BaSrPCl (P3m1) was studied in r²SCAN, where its calculated lowest direct bandgap equals 1.938 eV.
Within HSE06, aluminum orthoniobate (F4̄3m) is found to have a calculated lowest direct bandgap of 6.607 eV.